PuRh2 (space group Fd-3m), neutral Pu vacancy, 24-atom cell, Pu-rich by MS-PBEl (remark: doubtful: it includes the strain energy of another functional's geometry) -> ΔEf 3.27 eV
ordered CdS0.5Se0.5 (space group R3m, #160), neutral O_i, 48-atom cell, chemical potentials of the pure elements by DFT (LDA) (remark: doubtful: it includes the strain energy of another functional's geometry) -> ΔEf -0.65 eV
MgSc2Zn (space group P4mm), neutral N interstitial, 32-atom cell, from the pure elements by PET-OMat-S (machine-learned potential) -> ΔEf -3.17 eV
Pb2Sn3HgS6 (space group P1), neutral Hg-on-Pb antisite (site 2 of 2), 36-atom cell, from the pure elements by SCAN+rVV10 (remark: doubtful: it includes the strain energy of another functional's geometry) -> ΔEf 0.79 eV
Ti2IrRhNi2Al2 (space group P-4m2), neutral Al vacancy, 32-atom cell, from the pure elements by DFT-r2SCAN -> ΔEf 3.02 eV
W3MoSe2Te6 (space group P3m1), neutral He interstitial, 36-atom cell, from the pure elements by LAK (remark: doubtful: it includes the strain energy of another functional's geometry) -> ΔEf 0.81 eV
Nb2BaO6 (space group C2/m, #12), neutral Ba_i, 27-atom cell, chemical potentials of the pure elements by r2SCAN+D3(BJ) (remark: doubtful: it includes the strain energy of another functional's geometry) -> ΔEf 0.17 eV
Co3Ru3WTi (space group P-4m2, #115), neutral Vac_Co (next to 2 Co, 6 Ru, 2 Ti and 2 W), 32-atom cell, chemical potentials of the pure elements by MACE-MPA-0 (machine-learned potential) -> ΔEf 2.00 eV
Cd3MgSeTe3 (space group R3m, #160), neutral Vac_Te (site 2 of 3), 32-atom cell, chemical potentials of the pure elements by DFT-r2SCAN -> ΔEf 2.80 eV
Sc3SiC (space group Pm-3m, #221), neutral Vac_C, 35-atom cell, chemical potentials of the pure elements by optB88-vdW (remark: doubtful: it includes the strain energy of another functional's geometry) -> ΔEf 2.72 eV
ordered ZnS0.125Se0.875 (space group Cm, #8), neutral Vac_Se (site 5 of 5), 32-atom cell, chemical potentials of the pure elements by DFT-PBEsol (remark: doubtful: it relaxed to a cell whose proportions differ from the given one's by over 8%) -> ΔEf 3.46 eV
Ge6S3Se2Te (space group Cm), neutral Te-on-Se antisite (site 2 of 2), 36-atom cell, from the pure elements by DFT-r2SCAN (remark: doubtful: it includes the strain energy of another functional's geometry) -> ΔEf 0.61 eV